Calculated properties

Compound & Symmetry & System & Method & Remark & Binding energy to the dislocation (positive if they attract) [eV] \\
\hline
Al & Fm3̄m & Al-site Au impurity at the edge dislocation (b = 1/2⟨110⟩), b = 1/2⟨110⟩, line direction ⟨112⟩, slip plane (111), defect spacing of 9.8 Å along the line & DFT-PBEsol & the same calculation in r2SCAN missed its lab check & 0.14 \\